Crystal & Space group & System & Theory & Remark & WF [eV] \\
\hline
TaNb2W8 & C2/m & (110) surface, 9.3 Å film & r2SCAN & - & 3.89 \\
(101̄0) Ba₂CuZn surface & P6₃/mmc & 7.7 Å thin film & r2SCAN & doubtful: the k-mesh, or the interpolation on it, may be too coarse & 2.61 \\
(100) CuRhTi₆ surface & I4/mmm & 8.5 Å thin film & HSE06 & - & 4.04 \\
MoReS₃Se & Cm & isolated sheet, 2 layers thick & optB88-vdW & doubtful & 4.20 \\
Au4Cu4Ge & I4/mmm & (001) surface, 7.5 Å film & r²SCAN+SOC & - & 4.87 \\
TiNb2CN2 & I4/mmm & (110) surface, 4.3 Å film & HSE06 & - & 2.87 \\
(110) C49 hafnium digermanide surface & - & 11.0 Å thin film & PBEsol & - & 3.36 \\
(0001) MoPd₂ surface & R3̄m & 13.5 Å thin film & BLYP & - & 3.92 \\
(100) CaCuRuSi₂ surface & I4̄m2 & 9.9 Å thin film & N12 & - & 3.70 \\
N₅Ta₄ & - & thin (100)-oriented layer, ~14 Å thick, outermost N replaced by C & LDA & - & 3.81 \\
(101̄0) Mg₃PtSi₂Y₃ surface & P6̄2m & 12.4 Å thin film & HISS+SOC & - & 2.88 \\
Ti3MnPd4 & P4/mmm & (110) surface, 8.7 Å film & r2SCAN & - & 4.38 \\
D019 WIr3 & P63/mmc & (10-11) surface, 6.4 Å film & r2SCAN & - & 4.90 \\
NbMoSe4 & - & sheet & optB88-vdW & - & 5.61 \\
IrNiSi & F-43m & (110) surface, 3.8 Å film & r²SCAN+rVV10 & - & 5.27 \\
(112̄0) N₄NbTiZr₂ surface & P6̄m2 & 6.1 Å thin film & r2SCAN & - & 3.83 \\